[r2SCAN+SOC + Boltzmann transport] Ca2 Cd1 Pt2 (space group Immm, #71) (remark: the same calculation in r2SCAN missed its lab check): electron mean free path at 295 K, as ρλ over the phonon-limited resistivity (along a) = 12.9 nm, electron mean free path at 295 K, as ρλ over the phonon-limited resistivity (along b) = 11.8 nm, electron mean free path at 295 K, as ρλ over the phonon-limited resistivity (along c) = 15.4 nm, current-weighted electron mean free path at 295 K (along a) = 13.9 nm, current-weighted electron mean free path at 295 K (along b) = 12.9 nm, current-weighted electron mean free path at 295 K (along c) = 16.7 nm